Simulation summary

At the HSE06 level, BaSrCa2Sb2O in I4mm ((001) biaxial strain, ε_∥ = -3.6%, ε_⊥ = 0) shows a mean nearest-neighbour distance of 2.767 angstrom, a shortest Ca–neighbor distance in the first coordination shell of 2.337 angstrom and a maximum first-shell Ca–neighbour separation r_max of 2.337 angstrom.
According to r²SCAN, Ga7P3As2Sb2 in R3m (+1.2% shear strain between [11-20] and [0001]) has a mean nearest-neighbour distance of 2.432 angstrom, a shortest As–neighbor distance in the first coordination shell of 2.453 angstrom and a maximum first-shell As–neighbour separation r_max of 2.471 angstrom.
According to r²SCAN, MAX-phase Mo2GaC (+2% [1-100] uniaxial strain, lateral dimensions fixed) has a mean nearest-neighbour distance of 2.279 angstrom, a shortest C–neighbor distance in the first coordination shell of 2.117 angstrom and a maximum first-shell C–neighbour separation r_max of 2.134 angstrom.
According to r²SCAN, ordered AlP0.75As0.25 in P-4m2 (+1.6% [100] uniaxial strain, lateral dimensions fixed) has a mean nearest-neighbour distance of 2.393 angstrom, a shortest Al–neighbor distance in the first coordination shell of 2.383 angstrom and a maximum first-shell Al–neighbour separation r_max of 2.451 angstrom.
At the r2SCAN+D3(BJ) level, yttrium gallium selenide (YGaSe3) in P3m1 (lattice parameters set to YInSe3 values) shows a mean nearest-neighbour distance of 2.567 angstrom and a ⟨d⟩ from the Ga site to its 4 NNs of 2.522 angstrom.
At the r²SCAN level, NaBC in P6_3/mmc ((0001) biaxial strain, ε_∥ = +3%, ε_⊥ = 0) shows a mean nearest-neighbour distance of 2.001 angstrom, a shortest C–neighbor distance in the first coordination shell of 1.669 angstrom and a maximum first-shell C–neighbour separation r_max of 1.669 angstrom.
At the HSE06 level, ordered Rb0.5K0.5ZnAs in P-3m1 (lattice parameters set to RbKZn2P2 values) shows a mean nearest-neighbour distance of 2.760 angstrom and a ⟨d⟩ from the As site to its 3 NNs of 2.368 angstrom.
At the HSE06 level, barium copper nickel oxide (Ba2CuNiO4) in C2/m ((001) biaxial strain, ε_∥ = -3%, ε_⊥ = 0) shows a mean nearest-neighbour distance of 2.066 angstrom, a shortest Cu–neighbor distance in the first coordination shell of 1.939 angstrom and a maximum first-shell Cu–neighbour separation r_max of 1.939 angstrom.
According to r²SCAN, zirconium molybdenum oxide (ZrMo2O8) in Pmn2_1 (+2% [001] uniaxial strain, lateral dimensions fixed) has a mean nearest-neighbour distance of 1.785 angstrom, a shortest Mo–neighbor distance in the first coordination shell of 1.690 angstrom and a maximum first-shell Mo–neighbour separation r_max of 1.811 angstrom.
At the r²SCAN level, NbC in Cmcm (on the lattice of NbB) shows a mean nearest-neighbour distance of 2.076 angstrom and a ⟨d⟩ from the C site to its 2 NNs of 2.182 angstrom.
According to r²SCAN, CrB-type ZrSi (+2.4% [010] uniaxial strain, lateral dimensions fixed) has a mean nearest-neighbour distance of 2.604 angstrom, a shortest Zr–neighbor distance in the first coordination shell of 2.750 angstrom and a maximum first-shell Zr–neighbour separation r_max of 2.956 angstrom.
At the GGA-PBEsol level, GaBP2 in P-4m2 (+2.4% biaxial strain in the (110) plane, other dimensions held) shows a mean nearest-neighbour distance of 2.137 angstrom, a shortest P–neighbor distance in the first coordination shell of 2.074 angstrom and a maximum first-shell P–neighbour separation r_max of 2.327 angstrom.
According to r²SCAN, lanthanum scandium aluminum nitride (LaSc2AlN4) in Pmmm (lattice parameters set to YSc2AlN4 values) has a mean nearest-neighbour distance of 2.149 angstrom and a ⟨d⟩ from the La site to its 6 NNs of 2.397 angstrom.
At the r²SCAN level, ordered Ba0.75Ca0.25 in Fm-3m (lattice parameters set to Ba3Sr values) shows a mean nearest-neighbour distance of 4.334 angstrom and a ⟨d⟩ from the Ca site to its 8 NNs of 4.334 angstrom.
According to r²SCAN, intermetallic SrY2Al9 in R-3m (lattice parameters set to LaY2Al9 values) has a mean nearest-neighbour distance of 2.841 angstrom and a ⟨d⟩ from the Sr site to its 20 NNs of 3.499 angstrom.
According to GGA-PBEsol, TlNO3 in R3m (lattice parameters set to KNO3 values) has a mean nearest-neighbour distance of 1.573 angstrom and a ⟨d⟩ from the Tl site to its 9 NNs of 2.848 angstrom.